Simulation summary

formula; symmetry; system; method; remark; result; measured
Li2NiAlO4; P-1; -; r²SCAN+U; -; calculated E_gap 0.76 eV; -
Ce2MgNi2; P4/mbm; -; r²SCAN; -; formation energy -0.25 eV per atom; -
ZrSiSe; P4/nmm; -; r²SCAN; -; formation energy -1.21 eV per atom; -
Eu2HfO4; I4/mmm; -; r²SCAN+rVV10; -; "maximum on-site magnetic moment 6.64 μ_B; magnetization 1.57 T; lowest energy among non-FM spin configurations, referenced to FM 3 meV per magnetic atom"; -
gallium monoxide; P21/m; -; r²SCAN; -; formation energy -1.60 eV per atom; -
CuGaTe2; Pna21; -; r²SCAN+rVV10; -; magnetization M 0.00 Bohr magnetons per atom; -
K2LaBiSe4; P2/m; -; r²SCAN+rVV10; -; formation energy -1.51 eV per atom; -
ordered Rb0.5Na0.5ScO2; C2/m; -; HSE; -; calculated E_gap 5.15 eV; -
Ac2NiO4; I4/mmm; -; r²SCAN+U; -; "maximum on-site magnetic moment 1.61 μ_B; magnetization 0.00 T; lowest energy among non-FM spin configurations, referenced to FM -124 meV per magnetic atom"; -
NaVF3; Pnma; -; r²SCAN; -; atomic volume 12.1 Å3/atom; -
TiCrAs; P4/nmm; -; r²SCAN; -; "maximum on-site magnetic moment 2.66 μ_B; magnetization 0.00 T; absolute DOS spin polarization at EF 0.0 %; lowest energy among non-FM spin configurations, referenced to FM -329 meV per magnetic atom"; -
MnFeGaGe2; P3m1; -; r²SCAN; -; formation energy -0.01 eV per atom; -
LiLuF4; I41/a; -; r²SCAN+rVV10; -; atomic volume 11.3 Å3/atom; -
europium fluorobromide; P4/nmm; -; BEEF-vdW; the magnetic order is undecided; "maximum on-site magnetic moment 6.80 μ_B; magnetization 1.17 T; lowest energy among non-FM spin configurations, referenced to FM 0.0 meV per magnetic atom"; -
Ra2LaOsO6; Pc; -; r²SCAN; -; formation energy -2.45 eV per atom; -
LiBa2IO6; Fm-3m; -; r²SCAN; -; "O2 release energy 2.75 eV per molecule; weight fraction released as O2 in the first step 12.7 %"; -
ferrosoferric oxide; I41/amd; gap: HSE06, wavelength: 589, thickness: 500; r²SCAN+U with independent particles and HSE06's gap; -; "polarization-dependent absorption edge shift 0.04 eV; α at λ = 589 nm 0.15 per μm; theoretical maximum solar cell efficiency for a film 500 nm thick 2.4 %; independent-particle electronic dielectric constant 5.10"; -
KAcTc2O6; P4/mmm; -; r²SCAN+rVV10; -; "density ρ 7.35 g/cc; cohesive energy 5.91 eV per atom"; -
PdPtS2; Pmmm; -; HSE; -; calculated direct band gap 1.15 eV; -
DyAl3; Pm-3m; -; r²SCAN; -; formation energy -0.46 eV per atom; -
beryllium fluoride; I-43m; -; r²SCAN+rVV10; -; formation energy -3.49 eV per atom; BeF2 (amorphous): formation enthalpy = -244.32 kcal/mol (fluorine bomb calorimetry)
KFe4GaO8; P3; -; r²SCAN; -; "density ρ 4.54 g/cc; energy above the lowest-energy combination of other phases 41 meV/atom; cohesive energy 4.97 eV per atom"; -
Zn2Ru2O7; P-31m; -; r²SCAN; -; "density ρ 4.40 g/cc; energy above the lowest-energy combination of other phases 184 meV/atom; cohesive energy 4.31 eV per atom"; -
NiO(OH); Cm; -; r²SCAN+U; -; density ρ 4.64 g/cc; NiO(OH) (β): density = 4.62 g/cm³ (powder, X-ray diffraction)